DFT results

| Compound | System | Functional | Remark | Result |
|---|---|---|---|---|
| Cl on O's site in amorphous InGaZnO4 | at an O site originally bonded to Ga at 1.82 Å, Zn at 2.01 Å, In at 2.11 Å, Fermi level at the conduction band minimum, against ½Cl2 and ½O2 | HSE06 hybrid DFT | a learned potential made the glass; not checked against measurements; one site in one model | ΔE$_{f}$ (charge +1) 1.90 eV |
| Ru(C$_{2}$H$_{4}$)Cl$_{3}$ on Al-terminated RuAl(100) | - | rev-vdW-DF2 | this method missed its lab check; the program warned about an electronic state | ΔE$_{f}$ [Ru(s), CH$_{4}$(g), HCl(g), H$_{2}$(g) reference] -2.69 eV |
| SiBr2Cl adsorbed on Si-terminated C49-TiSi2(021) (axes a < c < b) | - | optB88-vdW//rev-vdW-DF2 | the same calculation in rev-vdW-DF2 missed its lab check; some starts fell apart, so it may be short-lived | formation energy referenced to gas-phase HCl, SiH$_{4}$, HBr and H$_{2}$ -3.36 eV |
| Mo(HBr)(NH$_{2}$)Br$_{2}$ bound to the (001) face of β-Mo$_{2}$N terminated by both molybdenum and nitrogen | - | RPBE//rev-vdW-DF2 | the same calculation in rev-vdW-DF2 missed its lab check; some starts fell apart, so it may be short-lived | ΔE$_{f}$ [Mo(s), HBr(g), NH$_{3}$(g), H$_{2}$(g) reference] -2.39 eV |